Computed values

We ran HSE06@PBE on a nanosheet of In<sub>3</sub>GaSe<sub>4</sub> (indium gallium selenide) (in-plane uniaxial ε = +4.8%, ⊥ shortest lattice translation) and found that its computed min. direct gap is 1.810 eV.

We ran LDA on InAgP2O6 in C2 and found that its computed min. direct gap is 1.605 eV.